DFT results

When Cd7S5Se2 (R3m, No. 160) (+1% [1-100] uniaxial strain) is calculated with PBEsol, the hole conductivity effective mass (directional harmonic mean) is 0.279 m0, the ΔE vs. the undeformed cell is 0.327 meV per atom and the σ (uniaxial, tension positive) is 0.488 GPa.
When BaPbHf2O6 (P4/mmm, No. 123) (under 5 GPa pressure) is calculated with r2SCAN+rVV10 (remark: doubtful), the hole conductivity effective mass (directional harmonic mean) is 1.561 m0.
We ran PBEsol on ordered GaP0.8As0.2 (R3m, No. 160) and found that its hole conductivity effective mass (directional harmonic mean) is 0.196 m0.
When Lu2Si2O7 (Fd-3m, No. 227) (+0.5% [110] uniaxial strain) is calculated with PBEsol (remark: doubtful), the hole conductivity effective mass (directional harmonic mean) is 1.315 m0.
We ran PBEsol on ordered Hf0.75Zr0.25O2 (P-4m2, No. 115) ((100)-plane biaxial strain: +1.6%) and found that its hole conductivity effective mass (directional harmonic mean) is 1.161 m0, its ΔE vs. the undeformed cell is 5.105 meV per atom and its average in-plane stress (σxx + σyy)/2 (tensile > 0) is 4.601 GPa.
When GeSi2O6 (C222) (+3% biaxial strain in the (001) plane, other dimensions held) is calculated with PBE (remark: doubtful), the hole conductivity effective mass (directional harmonic mean) is 2.781 m0.
We ran rev-vdW-DF2 on alpha-MgSO4 ((001)-plane biaxial strain: -1.5%) (remark: doubtful) and found that its hole conductivity effective mass (directional harmonic mean) is 1.950 m0.
When ordered Ge0.5Si2.5N4 (Pm, No. 6) (+3% [010] uniaxial strain) is calculated with GFN1-xTB (tight binding), the hole conductivity effective mass (directional harmonic mean) is 1.778 m0, the ΔE vs. the undeformed cell is 9.637 meV per atom and the σ (uniaxial, tension positive) is 8.842 GPa.
When HfSi7C8 (P3m1) is calculated with LDA, the hole conductivity effective mass (directional harmonic mean) is 0.847 m0.
When YScAl2N4 (Pmm2, No. 25) ((100)-plane biaxial strain: -0.75%) is calculated with PBE, the hole conductivity effective mass (directional harmonic mean) is 0.426 m0, the ΔE vs. the undeformed cell is 1.882 meV per atom and the average in-plane stress (σxx + σyy)/2 (tensile > 0) is -3.548 GPa.
We ran r2SCAN on Ga4Al2P5As (Cm, No. 8) (+2% equibiaxial strain in (001), other strain components zero) and found that its hole conductivity effective mass (directional harmonic mean) is 0.305 m0.
When Ga2TiO5 (C2/c) (+0.8% uniaxial strain along [010]) is calculated with optB88-vdW (remark: doubtful), the hole conductivity effective mass (directional harmonic mean) is 1.088 m0.